Relaxed structures from a DFT study of Ga on Si's site near the interface of SiO2 on the polar faces of Al0.25Ga0.75N

They can include metastable forms and reference structures, such as a clean host or a free molecule. Learned potentials proposed many of the starting structures, and made any amorphous part.

A periodic cell (Al40Ga119H12N150O146Si65, net moment 1 μB), relaxed in HSE06:
532
Lattice="11.0371 11.4701 0 -11.9201 11.4701 0 0.8757 -0.6175 24.9292" pbc="T T T"
N -2.983 7.178 0.493
N -9.176 8.835 0.46
N 2.301 8.836 0.456
N -3.425 18.651 0.481
N -6.854 11.061 0.602
N 4.621 11.065 0.6
N -2.076 4.155 0.698
N 3.294 5.714 0.733
N 0.161 6.443 0.72
N -6.056 7.929 0.701
N 5.42 7.931 0.7
N -2.515 15.629 0.697
N 2.853 17.184 0.733
N -0.278 17.914 0.721
N -5.68 16.363 0.757
N 5.798 16.36 0.755
N -1.105 1.134 0.948
N 1.035 3.391 0.865
N -0.72 9.563 0.852
N -3.694 10.315 0.855
N 7.781 10.317 0.857
N -10.034 11.885 0.884
N 1.443 11.885 0.875
N -1.55 12.604 0.941
N -4.694 13.373 0.883
N 6.783 13.372 0.881
N 0.593 14.863 0.863
N -1.162 21.032 0.856
N -7.785 14.163 0.968
N 3.693 14.162 0.962
Ga -1.184 7.712 1.238
Ga -7.384 9.298 1.226
Ga 4.093 9.3 1.222
Ga -1.627 19.182 1.237
Ga -0.324 4.696 1.349
Ga -3.45 5.407 1.255
Ga 1.921 7.032 1.275
Ga -4.258 8.507 1.314
Ga 7.22 8.507 1.31
Al -10.423 10.064 1.289
Al 1.056 10.065 1.285
Ga -8.171 12.316 1.326
Ga 3.304 12.317 1.325
Ga -3.891 16.882 1.251
Ga 1.481 18.502 1.279
Ga -2.467 2.392 1.418
Ga 2.789 3.971 1.437
Al 5.019 6.171 1.384
Al -1.991 10.854 1.44
Al 9.487 10.853 1.44
Ga -5.124 11.552 1.356
Ga 6.35 11.552 1.359
Ga -2.907 13.865 1.416
Ga 2.347 15.441 1.436
Ga -0.764 16.169 1.351
Al 4.578 17.64 1.385
Al 0.595 1.653 1.47
Al 0.151 13.123 1.464
Ga -6.009 14.641 1.51
Ga 5.467 14.638 1.508
N -3.442 5.45 3.245
N -1.204 7.721 3.217
N -7.371 9.226 3.228
N 4.108 9.227 3.225
N 1.105 9.983 3.204
N -3.883 16.922 3.244
N -1.645 19.189 3.218
N 0.663 21.451 3.208
N 0.629 1.643 3.332
N -0.308 4.691 3.293
N 5.007 6.218 3.285
N 1.973 7.013 3.262
N -4.317 8.483 3.262
N 7.162 8.482 3.26
N -2.032 10.794 3.314
N 9.445 10.792 3.315
N -5.143 11.558 3.308
N 6.334 11.557 3.309
N -8.19 12.324 3.297
N 3.287 12.325 3.296
N 0.187 13.114 3.327
N -0.749 16.162 3.295
N 4.566 17.688 3.285
N 1.532 18.483 3.265
N 2.809 3.998 3.37
N -2.944 13.877 3.358
N 8.533 13.875 3.36
N -6.009 14.676 3.422
N 5.469 14.675 3.42
N 2.367 15.468 3.369
Ga -2.086 4.211 3.928
Al 3.263 5.75 3.912
Ga 0.165 6.482 3.877
Ga -2.963 7.222 3.896
Al -6.053 7.988 3.868
Al 5.425 7.988 3.867
Al 2.386 8.759 3.884
Ga -0.694 9.5 3.862
Ga -3.816 10.273 3.916
Ga 7.662 10.272 3.916
Ga -6.901 11.019 3.921
Ga 4.575 11.019 3.921
Ga -9.967 11.796 3.88
Ga 1.51 11.797 3.878
Ga -1.594 12.593 3.929
Ga 9.884 12.591 3.93
Ga -2.528 15.682 3.929
Al -5.597 16.447 3.923
Al 5.881 16.446 3.923
Al 2.821 17.22 3.914
Ga -0.276 17.953 3.88
Ga -3.405 18.692 3.898
Al 1.944 20.228 3.888
Ga -1.137 20.969 3.864
Ga 1.031 3.437 3.95
Ga -4.708 13.343 3.971
Ga 6.77 13.342 3.972
Ga -7.796 14.125 3.951
Ga 3.682 14.126 3.95
Ga 0.589 14.907 3.95
N 3.235 5.756 5.815
N -2.953 7.246 5.848
N -6.06 8.025 5.779
N 5.419 8.026 5.779
N 2.406 8.738 5.812
N -0.701 9.511 5.81
N -9.98 11.807 5.825
N 1.499 11.809 5.824
N -5.591 16.444 5.819
N 5.887 16.443 5.818
N 2.793 17.226 5.818
N 1.964 20.206 5.816
N -1.144 20.978 5.814
N 0.996 3.443 5.88
N -2.036 4.214 5.874
N 0.187 6.451 5.851
N -3.852 10.308 5.874
N 7.626 10.306 5.875
N -6.877 11.007 5.887
N 4.601 11.007 5.886
N -1.598 12.582 5.865
N 9.879 12.579 5.865
N -4.726 13.309 5.906
N 6.752 13.307 5.906
N -7.804 14.118 5.89
N 3.675 14.119 5.889
N 0.555 14.914 5.881
N -2.477 15.685 5.876
N -0.254 17.921 5.856
N -3.393 18.715 5.853
Al 1.929 6.982 6.42
Al -7.333 9.253 6.447
Al 4.145 9.252 6.447
Ga -2.044 10.779 6.445
Ga 9.434 10.777 6.447
Al 1.486 18.45 6.427
Ga 0.618 1.62 6.468
Ga 2.782 3.958 6.452
Al -0.294 4.696 6.451
Ga -3.396 5.464 6.515
Ga 5.013 6.247 6.498
Ga -1.173 7.743 6.458
Ga -4.3 8.507 6.493
Ga 7.178 8.505 6.496
Ga 1.058 10.03 6.451
Al -5.151 11.556 6.481
Al 6.327 11.554 6.481
Ga -8.219 12.309 6.476
Ga 3.26 12.309 6.475
Ga 0.177 13.091 6.469
Ga -2.935 13.867 6.455
Ga 8.543 13.866 6.454
Ga -6.021 14.657 6.485
Ga 5.458 14.657 6.485
Ga 2.34 15.428 6.454
Al -0.735 16.166 6.456
Ga -3.838 16.933 6.518
Ga 4.574 17.718 6.497
Ga -1.614 19.21 6.466
Ga 0.615 21.5 6.452
N -0.293 4.665 8.335
N 1.931 6.96 8.324
N -0.736 16.133 8.342
N 1.487 18.427 8.335
N 0.65 1.574 8.411
N 2.812 3.916 8.387
N -1.2 7.769 8.405
N -7.297 9.229 8.36
N 4.181 9.228 8.361
N 1.069 10.09 8.416
N -2.036 10.765 8.382
N 9.442 10.76 8.384
N -5.155 11.576 8.378
N 6.323 11.573 8.377
N -8.247 12.35 8.432
N 3.235 12.352 8.429
N 0.211 13.046 8.413
N -2.939 13.854 8.374
N 8.539 13.851 8.372
N -6.052 14.696 8.44
N 5.428 14.696 8.439
N 2.371 15.387 8.389
N -1.639 19.233 8.418
N 0.625 21.559 8.418
N -3.439 5.443 8.467
N -6.412 6.245 8.491
N 5.062 6.244 8.492
N -4.34 8.481 8.458
N 7.138 8.476 8.463
N -3.883 16.911 8.472
Ga 0.118 6.46 8.934
Ga 2.385 8.759 8.91
Al -7.802 14.144 8.931
Al 3.679 14.144 8.931
Ga 1.944 20.231 8.907
Ga 1.033 3.387 9.029
Ga -2.06 4.162 9.012
Ga 3.277 5.681 9.02
Ga -3.815 10.28 8.996
Ga 7.661 10.278 8.998
Ga -6.912 11.038 9.015
Ga 4.565 11.037 9.016
Al -9.966 11.835 9.037
Al 1.518 11.835 9.037
Ga -1.608 12.569 8.966
Ga 9.87 12.567 8.966
Ga -4.708 13.378 9.016
Ga 6.77 13.376 9.014
Ga 0.594 14.857 9.034
Ga -2.504 15.632 9.019
Ga 2.844 17.15 9.022
Ga -0.324 17.922 8.951
Ga -2.962 7.238 9.103
Al -6.05 8.007 9.143
Al 5.425 8.005 9.146
Ga -0.698 9.535 9.072
Al -5.6 16.419 9.13
Al 5.884 16.419 9.129
Ga -3.406 18.704 9.109
Ga -1.14 21.002 9.076
N 2.362 8.684 10.847
N -7.832 14.188 10.769
N 3.649 14.191 10.768
N 1.921 20.156 10.841
N -2.042 4.1 10.922
N 0.156 6.482 10.859
N -3.779 10.291 10.914
N 7.697 10.284 10.915
N -1.616 12.584 10.868
N 9.859 12.579 10.868
N -2.488 15.573 10.932
N -0.278 17.937 10.888
N 0.992 3.302 10.973
N 3.201 5.717 11.002
N -2.943 7.241 11.044
N -6.943 11.019 11.007
N 4.535 11.018 11.005
N -9.934 11.85 10.987
N 1.555 11.852 10.984
N -4.659 13.384 10.964
N 6.817 13.379 10.962
N 0.555 14.773 10.981
N 2.775 17.191 11.005
N -6.13 8.081 11.132
N 5.344 8.075 11.138
N -0.647 9.576 11.071
N -5.61 16.4 11.092
N 5.88 16.397 11.089
Al 1.447 18.419 11.15
N -3.384 18.701 11.054
N -1.09 21.039 11.08
Al 1.877 6.949 11.161
Al 0.547 1.534 11.546
Ga -0.279 4.666 11.517
Ga -2.04 10.83 11.534
Ga 9.434 10.826 11.536
Ga -5.121 11.583 11.51
Ga 6.355 11.578 11.51
Ga -8.127 12.458 11.462
Ga 3.362 12.463 11.475
Al 0.113 12.999 11.543
Al -2.892 13.832 11.548
Al 8.583 13.834 11.54
Ga -0.724 16.122 11.537
Ga 2.748 3.885 11.636
Al -7.534 9.33 11.642
Al 3.943 9.332 11.648
Ga -10.298 10.044 11.568
Ga 1.179 10.048 11.564
Ga -6.098 14.548 11.566
Ga 5.384 14.548 11.565
Ga 2.316 15.36 11.635
Ga -3.313 5.403 11.659
Ga -1.144 7.734 11.734
Ga -4.257 8.544 11.681
Ga 7.217 8.537 11.682
Ga -3.767 16.866 11.662
Ga -1.586 19.202 11.739
Ga 4.964 6.214 11.786
Ga 4.544 17.689 11.785
O -6.821 13.484 13.03
O 4.643 13.465 13.021
O -8.802 9.732 13.093
O 2.684 9.736 13.103
O -0.193 12.383 13.149
O 0.232 0.941 13.162
H 2.804 3.775 13.158
O -2.569 13.609 13.238
O 8.874 13.599 13.231
H 2.37 15.268 13.159
O -0.096 5.125 13.256
H -0.937 7.843 13.254
O -4.962 11.428 13.279
O 6.49 11.39 13.279
O -0.604 16.505 13.307
H -1.381 19.283 13.261
O -2.779 5.244 13.374
O -3.962 8.935 13.447
O 7.528 8.914 13.449
O -3.283 16.666 13.401
O 4.934 6.058 13.613
O 4.58 17.55 13.613
O -2.389 11.045 13.729
O 9.078 11.037 13.715
Si -1.596 12.544 13.944
Si 9.854 12.546 13.94
Si -3.978 10.426 14.033
Si 7.495 10.408 14.03
Si -1.395 5.22 14.189
Si -1.904 16.672 14.216
O 3.212 7.681 14.635
Si 4.77 13.744 14.631
Si -6.705 13.798 14.629
Si -8.448 9.338 14.681
Si 2.988 9.269 14.681
O -5.601 15.021 14.722
O 2.942 19.247 14.657
O 5.964 14.859 14.78
Si 4.081 6.343 14.946
O 4.392 10.003 14.924
O -7.124 10.216 14.884
Si 3.754 17.871 14.956
O -8.196 14.17 15.131
O 3.312 14.233 15.125
O -1.313 3.984 15.224
O 2.952 5.2 15.212
O -1.383 6.528 15.178
O 2.588 16.759 15.199
O -1.834 17.991 15.181
O -1.855 15.431 15.307
O -0.857 1.441 15.477
O 5.129 12.466 15.538
O -1.236 12.933 15.467
O 0.722 14.782 15.488
O -4.566 10.499 15.55
O 6.917 10.483 15.551
O -6.204 12.592 15.57
O 1.151 3.197 15.712
Si 2.248 15.274 15.747
Si 2.678 3.724 15.815
O -9.574 9.564 15.819
O 1.872 9.556 15.813
Si 5.366 10.905 15.847
Si -6.092 11.003 15.848
O -4.245 17.266 15.795
O -3.719 5.563 15.9
Si -4.804 15.743 15.933
Si -0.42 2.926 16.016
Si -0.769 14.406 16.019
Si 6.685 15.525 16.078
O 4.982 6.538 16.316
O -6.387 6.581 16.329
Si -2.527 6.642 16.295
Si -2.983 18.22 16.281
O -2.839 8.232 16.535
O 8.702 8.348 16.498
O -3.6 14.726 16.491
O -0.568 9.629 16.647
O -0.961 21.194 16.653
O 7.694 14.465 16.762
O 5.48 15.725 17.145
Si 0.958 9.384 17.16
O -5.861 15.786 17.154
Si 0.556 20.888 17.17
O -6.603 10.636 17.326
O 4.9 10.563 17.346
O 2.446 15.293 17.328
O 3.019 3.77 17.372
Si -2.006 9.358 17.372
Si 9.517 9.462 17.36
O -0.864 3.023 17.582
O 8.627 10.788 17.643
O -0.979 14.535 17.591
Si 5.586 5.798 17.661
O -2.015 6.149 17.75
O -2.878 10.685 17.666
Si 5.15 17.221 17.663
O -2.543 17.667 17.731
O 1.084 7.926 17.908
O 0.638 19.422 17.904
Si -2.415 2.956 18.098
O 1.422 10.529 18.229
O -10.008 10.547 18.251
Ga -2.655 14.54 18.274
O -4.566 6.253 18.508
O 6.858 6.439 18.459
Si 3.14 4.592 18.733
O 4.402 5.605 18.724
Si 2.652 16.075 18.704
O 3.916 17.094 18.687
O 1.834 5.523 18.929
Si -3.051 5.767 18.935
O -1.563 8.868 18.857
Si -6.552 11.003 18.902
Si 4.929 10.996 18.901
O 8.412 13.068 18.919
O -1.996 20.443 18.851
Si -3.451 11.452 19.011
Si 8.025 11.515 18.985
O -3.069 12.976 18.976
O 1.362 17.013 18.97
Si -3.579 17.366 18.958
O -2.894 4.157 19.086
O 4.049 12.346 19.1
O -7.391 12.378 19.129
O -5.023 11.273 19.211
O 6.456 11.371 19.183
O -3.495 15.8 19.241
Si 1.384 7.04 19.26
Si 0.913 18.535 19.265
O 2.937 14.878 19.738
O 3.399 3.431 19.808
O -7.097 9.724 19.759
O 4.434 9.717 19.785
Si -10.222 11.117 19.768
Si 1.231 11.081 19.755
O 2.142 1.181 19.98
O 2.611 7.775 20.008
O 1.669 12.62 19.974
O 2.126 19.269 20.033
Si -8.3 13.331 20.086
Si 3.144 13.312 20.054
Si -1.507 9.801 20.192
Si 9.985 9.894 20.192
O -0.302 10.868 20.172
O 11.187 10.96 20.156
O -0.39 18.354 20.232
O -2.568 6.491 20.289
O 0.109 6.829 20.26
O -2.836 10.675 20.306
O 8.66 10.791 20.287
O -3.088 18.196 20.256
Si -8.246 9.098 20.718
Si 3.257 9.081 20.707
O -9.378 10.246 20.831
O 2.118 10.221 20.794
Si -1.754 18.663 21.038
Si -1.271 7.095 21.054
O -1.359 8.685 21.331
O -1.783 20.257 21.337
O -7.557 13.382 21.512
O 3.911 13.375 21.473
O -6.132 11.222 22.11
O 5.342 11.225 22.101
O 3.632 8.644 22.232
O -7.846 8.657 22.237
O -1.854 17.949 22.522
O -1.381 6.441 22.566
Si -6.665 12.64 22.609
Si 4.798 12.645 22.587
O 5.359 4.203 23.243
O -5.331 8.637 23.183
O 6.134 8.645 23.19
O 4.919 15.679 23.238
O 0.005 4.281 23.304
O 1.559 7.314 23.267
O -0.449 15.778 23.298
O 1.12 18.788 23.267
O -1.267 1.919 23.396
O -2.695 4.1 23.401
O 2.762 4.705 23.359
O -4.077 6.259 23.41
O 7.391 6.264 23.405
O -5.475 13.417 23.392
O -1.707 13.403 23.393
O 5.99 13.421 23.369
O -3.135 15.591 23.408
O 2.322 16.176 23.359
O 1.554 0.875 23.528
Ga -5.454 10.376 23.538
Ga 6.02 10.387 23.536
O 1.105 12.345 23.523
O 4.675 6.616 23.561
O -2.736 8.33 23.567
O 8.729 8.338 23.564
Si 2.708 8.377 23.556
O -1.139 10.351 23.646
O -3.712 10.907 23.599
O 7.765 10.911 23.592
O 4.237 18.089 23.562
Si 2.269 19.85 23.561
Ga 1.2 5.571 23.694
Si -2.519 6.745 23.68
O -9.449 9.866 23.697
O 2.033 9.867 23.684
O 10.339 10.351 23.663
O -7.789 12.139 23.747
O 3.678 12.151 23.729
Ga -4.897 15.194 23.731
Ga 6.579 15.189 23.731
Ga 0.763 17.047 23.694
Si -2.97 18.22 23.665
Si -1.265 3.462 23.811
Si -1.707 14.945 23.81
Ga -0.191 0.595 23.897
Si 4.21 5.08 23.861
Si -5.325 7.236 23.855
Si 6.146 7.241 23.854
Ga -0.642 12.066 23.888
Si 3.77 16.553 23.861
Si -2.61 9.852 24.015
Si 8.864 9.857 24.019
Si 2.283 11.42 24.046
Si -9.191 11.419 24.055
H 1.939 2.753 24.771
H 0.1 9.044 24.762
H -3.858 12.728 24.788
H 7.625 12.723 24.787
H 1.498 14.226 24.769
H -0.34 20.514 24.766
H -6.815 13.582 24.885
H 4.66 13.577 24.879
